Calculations on layered hexagonal AlN alloyed with Sc (27.1% of the cation sublattice), flat layers imposed (fully relaxed, single Al$_{35}$Sc$_{13}$N$_{48}$ SQS) with r2SCAN+rVV10 yield an a-axis lattice constant of 3.404 Å and a c lattice parameter of 4.253 Å. With r2SCAN+rVV10, we obtain for polar orthorhombic (Pca21) Hf$_{0.5}$Zr$_{0.5}$O$_2$ with N on 9.38% of the anion sites and compensating vacancies on 4.69% of the O sites (fully relaxed, single Hf$_{16}$Zr$_{16}$O$_{55}$N$_6$ SQS) (remark: not checked against measurements; a more distorted form of the stress-free polar phase is lower) an a-axis lattice constant of 5.215 Å, a unit-cell parameter b of 5.076 Å and a c lattice parameter of 5.082 Å. Calculations on layered hexagonal (held flat) Al0.75Sc0.25N with Y on 8.33% of the cation sites (clamped to the wurtzite phase's (0001) plane at 0% biaxial strain, one quasi-random Al32Sc12Y4N48 cell) with r2SCAN (remark: not checked against measurements) yield an a-axis lattice constant of 3.287 Å and a c lattice parameter of 4.588 Å. Calculations on perovskite CaTiO3 with 1 Nb for Ti and 1 N for O in 8 formula units (lowest arrangement found, stress-free, space group P1, pseudocubic axes a ≤ b ≤ c) with PBEsol (remark: not checked against measurements) yield an a-axis lattice constant of 3.806 Å, a b lattice parameter of 3.820 Å, a unit cell parameter c of 3.847 Å, a formula-unit volume of 55.92 Å³, an average cation–anion–cation bond angle between linked octahedra of 153.1 degrees and a largest departure of a unit-cell angle from 90° of 1.1 degrees.